When ordered Na<sub>0.5</sub>Li<sub>0.5</sub>InSe<sub>2</sub> [I-4] is calculated with r²SCAN (remark: without LO-TO splitting), the highest zone-center phonon frequency is 284 cm-1. We ran PET-OMat-S (machine-learned potential) on HfTi3C4 [Cmmm] and found that its lowest optical phonon at the zone centre (negative if imaginary) is 186.6 cm⁻¹. When Sc<sub>2</sub>NbZn [P4/mmm] (-1.2% biaxial strain parallel to (100)) is calculated with PET-OMat-S (machine-learned potential), the lowest optical phonon at the zone centre (negative if imaginary) is 120.0 cm⁻¹. When GeSbTe<sub>3</sub> [P2<sub>1</sub>/m] (under 2 GPa) is calculated with rVV10, the lowest optical phonon at the zone centre (negative if imaginary) is 38.72 cm⁻¹. We ran MACE-MPA-0 (machine-learned potential) on RhPdZnGa [F-43m] and found that its formation energy is -0.6 eV/atom. We ran r²SCAN on Mo<sub>3</sub>IrCuAl<sub>3</sub> [P3m1] and found that its phonon-limited resistivity at 300 K is 44 μΩ cm. When ordered Hg<sub>0.75</sub>Zn<sub>0.25</sub>S [R3m] is calculated with PBEsol+D3(BJ) (remark: doubtful: the gap is so narrow that the bands may be crossed or inverted), the computed band gap is 0.0 eV. We ran r²SCAN on ordered In<sub>2</sub>Sb<sub>0.5</sub>As<sub>0.5</sub>Bi [I-4] and found that its formation energy is -0.2 eV/atom. We ran r²SCAN on MgTiIrAl [F-43m] and found that its static dielectric constant is 36. We ran HSE on BaPd<sub>2</sub>Zn [R-3m] and found that its lowest optical phonon at the zone centre (negative if imaginary) is 52.74 cm⁻¹. We ran GGA-PBEsol on Ca2Rh3P [R-3m] and found that its lowest optical phonon at the zone centre (negative if imaginary) is 93.24 cm⁻¹, its resistivity from phonons at 300 K (in the basal plane) is 39.22 μΩ cm, its resistivity from phonons at 300 K (along c) is 28.73 μΩ cm, its electron-phonon coupling constant λ is 0.518 and its electrons' mean free path at 300 K is 5.234 nm. When Hf<sub>2</sub>VSe<sub>4</sub>Te<sub>2</sub> [P3m1] is calculated with r2SCAN+rVV10, the volume is 26 Å³/atom. When NbRh3 [Pm-3m] is calculated with HSE, the density of states within about 0.2 eV of the Fermi level is 0.366 states/eV per atom and the mean Fermi velocity is 7.035 10⁵ m/s. When Ca<sub>2</sub>PF [Pmmn] (+2% biaxial strain parallel to (001)) is calculated with HSE, the computed band gap is 2.0 eV. We ran PET-OMat-S (machine-learned potential) on ordered ScNiGe<sub>0.5</sub>Si<sub>0.5</sub> [P-6m2] and found that its elastic constant C44 is 64.85 GPa, its Poisson's ratio (Hill average) is 0.268, its longitudinal speed of sound in a polycrystal is 6.079 km/s, its transverse speed of sound in a polycrystal is 3.423 km/s and its elastic Debye temperature is 456.1 K. We ran GGA-PBEsol on FrAu2CuS2 [C2/m] and found that its volume is 29 Å³/atom. When InAlB2P4 [Pm] is calculated with HSE, the computed band gap is 0.8 eV. When La<sub>4</sub>Mg<sub>3</sub>Ga [R-3m] (under 3 GPa) is calculated with HSE, the density of states within about 0.2 eV of the Fermi level is 0.808 states/eV per atom. We ran PBEsol+SOC on Co<sub>4</sub>CuAgAl<sub>4</sub> [Pm] and found that its density of states within about 0.4 eV of the Fermi level is 0.850 states/eV per atom, its largest spin moment on one atom is 0.986 μB and its largest orbital moment on one atom, in size is 0.074 μB. We ran HISS on Rh2LiSi2 [P4/mbm] (on the lattice of Rh2PdSi2) and found that its density of states within about 0.2 eV of the Fermi level is 0.160 states/eV per atom. We ran GGA-PBEsol on ordered In<sub>0.25</sub>Ga<sub>0.25</sub>Al<sub>0.5</sub>Sb [Cm] and found that its volume is 30 Å³/atom. When CdGaSbS [R3m] (-0.8% biaxial strain in the (11-20) plane) is calculated with r²SCAN, the energy relative to the unstrained cell is 1.366 meV/atom and the mean in-plane stress, positive in tension is -0.891 GPa. When Al<sub>2</sub>SSe<sub>2</sub> [Imm2] is calculated with GGA-PBEsol, the hole mass (harmonic mean over directions) is 1.157 m_e, the shear modulus (Hill average) is 20.20 GPa, the Young's modulus (Hill average) is 49.75 GPa, the Poisson's ratio (Hill average) is 0.232 and the longitudinal speed of sound in a polycrystal is 4.109 km/s. We ran Stillinger-Weber (force field) on Cd<sub>4</sub>Hg<sub>2</sub>S<sub>4</sub>TeSe [P1] (+1.5% biaxial strain parallel to (001)) and found that its volume is 27 Å³/atom.